Calculations on the reaction NH2* + triazole → C2H2N3* + NH3 (triazole = 1,2,4-triazole) on amorphous Si3N4 with surface densities of 4.3 NH2 and 4.3 NH per nm² (1.16 nm² slab cell, gas phase at 10 Pa) with transition-state theory on ωB97M-V//r2SCAN+rVV10 (remark: r2SCAN+rVV10 missed its lab check on sticking probabilities; a lower path may exist; its edge-sharing tetrahedra may be unusually reactive; one patch of a glass that a learned potential made; the slab has a lower form) yield an Arrhenius activation energy for reaction from the adsorbed state (250 °C) of 1.43 eV, a log10(k/s⁻¹) from the adsorbed state at 250 °C of -1.4, a log10 of the back-reaction rate constant in s⁻¹ at 250 °C of 0.1 and a lg of the reactive collision probability at the surface at 250 °C of -8.8.
With harmonic transition-state theory on r2SCAN+rVV10//rev-vdW-DF2, we obtain for the reaction CoCp(CO)2* → Co(CO)2* + (Cp)* on Co/Si-terminated CoSi2(110) (remark: the same calculation in rev-vdW-DF2 missed its lab check on barriers; it probably has a faster way to split) a decadic logarithm of the forward rate coefficient in s⁻¹ at 200 °C of 10.5, a decadic logarithm of the forward rate coefficient in s⁻¹ at 300 °C of 11.0, a decadic logarithm of the forward rate coefficient in s⁻¹ at 400 °C of 11.4, a log10 of the reverse rate constant in s⁻¹ at 300 °C, per site at unit coverages of 5.7 and a log10 of the probability of reaction per surface impingement from the gas at 300 °C of 0.0.
With HSE06, we obtain for a V_Si center in diamond cubic Si (M_tot = 0 μ_B at q = 0, M_tot = 1 μ_B at q = -1) (remark: the spin is unsure) an E(0/1-) - E_VBM of 0.77 eV and an E_CBM - E(0/1-) of 0.37 eV.
With rev-vdW-DF2, we obtain for the reaction cod* + O* → cyclo[CCH2CH2CHCHCH2CH2CH]* + OH* on Rh(211) (cod: 1,5-cyclooctadiene) a length of the breaking C-H bond in the transition state of 1.44 angstrom, a hydrogen-oxygen distance in the activated complex (bond being formed) of 1.25 angstrom, a ν_imag of the transition state (magnitude, slab frozen) of 1649 1/cm, a q_Bader(ads) at the TS of -0.76 e and a ZPE correction to Ea,fwd of -0.21 eV.
Calculations on an O atom (neighbours In at 2.15 Å (which has 5 O), In at 2.17 Å (6 O), In at 2.18 Å (6 O), In at 2.45 Å (6 O)) in amorphous multicomponent oxide with In, Ga and Zn cations in a mole ratio of 2:1:1 (pristine structure from quench run 4, 1 eV line broadening, absolute energy scale set by the measured peak of ZnO) with LAK with a full core hole on r2SCAN geometries (remark: such values missed their lab check; a learned potential made the glass) yield an E_onset (O K-edge, σ = 0.25 Mb) of 531.44 eV, an O K-edge absorption centroid position in the 528–548 eV window of 538.41 eV, a position of the 1st of 3 absorption peaks at the O K edge of 533.0 eV, an O K-edge XAS peak position (peak 2 of 3) of 538.4 eV and an energy position of peak 3 of 3 in the O K-edge absorption spectrum of 543.1 eV.
Calculations on Al(CH3)3 on Al-terminated Al3Ta(110) with detailed balance with unit sticking on r2SCAN+rVV10//rev-vdW-DF2 (remark: the same calculation in rev-vdW-DF2 missed its lab check on binding energies; some starts fell apart, so it may be short-lived) yield a base-10 logarithm of the desorption rate constant in s⁻¹ at 200 °C of 4.2, a base-10 logarithm of the desorption rate constant in s⁻¹ at 300 °C of 6.6 and a base-10 logarithm of the desorption rate constant in s⁻¹ at 400 °C of 8.3.
Calculations on SiH2I2 adsorbed on bare α-Al2O3(0001) (coverage 0.73 per nm², intact) with r2SCAN+rVV10 (remark: at best metastable, as a reacted form is lower in r2SCAN+rVV10) yield an adsorbate net charge from Bader analysis of 0.01 e and a ΔE_vac on adsorption of 0.16 eV.
Calculations on an O atom (neighbours Ga at 1.87 Å (which has 3 O), Ga at 2.00 Å (5 O), In at 2.07 Å (4 O); 2.39 Å from the defect) at an O vacancy (charge +1; the missing O was bonded to 2 In, 1 Ga and 1 Zn; nearest metals Ga at 1.7 Å, In at 2.4 Å, Zn at 2.6 Å, In at 2.8 Å and Zn at 3.2 Å) in amorphous InGaZnO4 with r²SCAN (remark: not checked against measurements; a learned potential made the glass; this form is never the stable one in HSE06) yield a contact hyperfine parameter for O-17 of -60.6 MHz, a smallest-magnitude principal value of the ¹⁷O hyperfine tensor of -47.5 MHz, a principal ¹⁷O HFCC (middle in magnitude) of -48.3 MHz and a principal ¹⁷O hyperfine coupling constant of largest magnitude of -85.9 MHz.
With r2SCAN+rVV10, we obtain for sphalerite-type GaN with Dy occupying 8.33% of the cation sublattice (zero stress, one Ga44Dy4N48 special quasirandom structure (SQS)) (remark: not checked against measurements) an energy relative to the wurtzite phase of 24.5 meV per formula unit.
Calculations on the aqueous cleavage of the Si-Cl bond of SiCl2(OH)-Cl by acid hydrolysis with H3O⁺ (3 further explicit waters, etchant at 1 mol/L, associative path) with r2SCAN-D4/SMD//B3LYP-D4 (remark: this method missed its lab check; the change with temperature is unreliable; probably too high, as the hydronium must stay beside the bond) yield a log10 of the per-bond transition state theory rate in s⁻¹ at 80 °C in 1 M etchant of 0.8 and a log10 of the per-bond transition state theory rate in s⁻¹ at 160 °C in 1 M etchant of 1.1.
Calculations on a Hf_B center in Al7BN8 (space group Cm) (ordered alloy) with DD-RSH-CAM (remark: a charge may not be stable; a lower state may be missing; the carriers may be the host's own; a further charge may be stable; this method missed its lab check) yield a lower limit of the stable charge states of -3 e.
Calculations on interstitial Cl in Mo (space group Im-3m) (most stable site, Cl next to 4 Mo) with r²SCAN yield a net Bader charge of chlorine of -0.97 e and a V_Bader(Cl) of 12.8 Å3.
With r²SCAN, we obtain for Ag on Zn's site at the I2 stacking fault on (0001) in ZnO (space group P63mc) (charge -1) a Bader charge of Ag at the site nearest the fault plane of 0.55 e, a d_min(Ag–X) at the site nearest the fault plane, X = any neighboring atom of 2.285 angstrom, a silver Bader net charge away from the fault (bulk-like site) of 0.55 e and a nearest-neighbor distance of Ag far from the fault of 2.281 angstrom.
Calculations on the ligand transfer F* + TiCl4 → Cl* + TiFCl3, which hands Cl to a top Al atom (originally bonded to 5 F) on α-AlF3 (11-20) surface (A = 1.39 nm² per surface cell) with HSE06-D3(BJ)//r2SCAN+rVV10 (remark: r2SCAN+rVV10 missed its lab check on barriers; a higher saddle may lie on the way; a lower path may exist) yield a TS energy relative to separated reactants of -1.01 eV, a reverse barrier from the adsorbed products of 0.45 eV and an overall activation barrier including product desorption (maximum energy increase from any state to a subsequent one) of 1.53 eV.
Calculations on gaseous Mn(OAc)⁺ (sextet, cation of: (acetato)manganese) with ωB97X-D3(BJ) yield a central atom–ligand distance d(Mn–O) of 1.984 angstrom and an angle O-Mn-O of 67 deg.
Calculations on the reaction MnO2Cl(g) + e⁻ → MnO2⁺(g) + Cl(g) + 2e⁻ with r2SCAN-D4//ωB97X-D3(BJ) (remark: not checked against measurements; the double hybrid and the other functionals disagree; a ground state's spin is unsure) yield a thermochemical threshold at 0 K of 13.63 eV.
Calculations on ethanol adsorbed on clean Pt(111) (slab cell with a surface area of 1.07 nm²) with r2SCAN+rVV10 (remark: its electronic state is in doubt) yield a change in the cell's dipole moment on adsorption (positive if its positive end points outward) of 0.53 e Å, an adsorption-induced change in work function, ΔW of -0.91 eV, a ZPE correction to E_ads of 0.02 eV and a harmonic entropy change of adsorption, ΔS_ads(250 °C, 1 bar) of -155 J/(mol K).
With ωB97X-D3(BJ), we obtain for gaseous Li(OH)⁻ (doublet, anion of: hydroxolithium) (remark: more diffuse functions might bind the anion more) a zero point energy (ZPE) of 0.334 eV.
With transition-state theory on r2SCAN+rVV10, we obtain for the etch step CHF3(g) → CHF2 (on 1 Mg and 1 O) + F (on 1 Mg) (CHF3 breaking its C-F bond) on bare MgO(100) (1.41 nm² cell) (remark: not checked against measurements) a log10 of the forward rate per vacant site (s⁻¹) from the gas at a reactant partial pressure of 1 Torr and 25 °C of -33.9, a log10 of the forward rate per vacant site (s⁻¹) from the gas at a reactant partial pressure of 1 Torr and 250 °C of -18.5, a log10 of the forward rate per vacant site (s⁻¹) from the gas at a reactant partial pressure of 1 Torr and 600 °C of -10.1, a log10 k (k in s⁻¹, reaction from the adsorbed state, 25 °C) of -28.7, a log10 k (k in s⁻¹, reaction from the adsorbed state, 250 °C) of -11.0 and a log10 k (k in s⁻¹, reaction from the adsorbed state, 600 °C) of -1.5.
With CCSD(T)//ωB97X-D3(BJ), we obtain for the silylation channel of the gas-phase BBr3 + Si2H6 reaction leading to BBr2SiH3 + SiH3Br (remark: not checked against measurements) an enthalpy change from reactants to products at 298 K of -9.1 kJ/mol.
Calculations on a Si atom (in Cl2Si; bonded to 2 Cl, and to 3 Ru of the surface) of reacted SiH2Cl2 (split into Cl2Si (on Ru) and 2 × H (on Ru)) on bare Ru(0001) (coverage 0.99 per nm²) with RPBE ΔSCF on r2SCAN+rVV10 geometries (remark: not checked against measurements; other products may be lower) yield a vacuum-referenced Si 2p3/2 binding-energy shift (work function of the adsorbate-free surface added) vs. gas-phase SiH2Cl2 (Si bonded to 2 H and 2 Cl) of -3.62 eV.
Calculations on the cleavage of the Ga–N bond by NH3 in water for the Ga(OH)2(H2O)-NHGa(OH)2(H2O) cluster model of GaN (1 M etchant, 3 more waters treated explicitly, bond from the metal to the incoming group forms first) with ωB97M-V/SMD//B3LYP-D4 (remark: this method missed its lab check; the metal has fewer neighbors than in many solids, so may react far more easily than its film; the metal may hold too few waters; ωB97M-V's barriers on metals are below measured ones; forms with a further bridge, which can be much lower, were left out) yield a ΔG‡ component at 25 °C from the electronic energy in vacuum of 22.6 kJ/mol, a continuum solvation correction ΔΔG_solv to the free-energy barrier at 25 °C of 37.1 kJ/mol, a zero-point component ΔE_ZPE of the Gibbs activation energy at 25 °C of -3.9 kJ/mol, a finite-temperature enthalpy correction to the Gibbs free energy barrier (without ZPVE) at 25 °C of -1.5 kJ/mol and a contribution of the entropy of activation to ΔG‡ at 25 °C (−TΔS‡) of 2.8 kJ/mol.
Calculations on wurtzite AlN with Ga on 16.7% of the cation sites and Gd on 16.7% of the cation sites (stress-free, one quasi-random Al32Ga8Gd8N48 cell) with r2SCAN+rVV10 (remark: not checked against measurements) yield a unit-cell edge length a of 3.239 angstrom and a c of 5.140 angstrom.
With r2SCAN ΔSCF on r2SCAN+rVV10 geometries, we obtain for an F atom (bonded to 2 W of the surface) of reacted ClF3 (split into Cl (on W) and 3 × F (on W)) on clean W(110) (coverage 0.88 × 10¹⁴ cm⁻²) (remark: its lab check passed, but had no case like this; other products may be lower) a BE(F 1s) relative to the Fermi edge with single-line experimental calibration of 684.47 eV.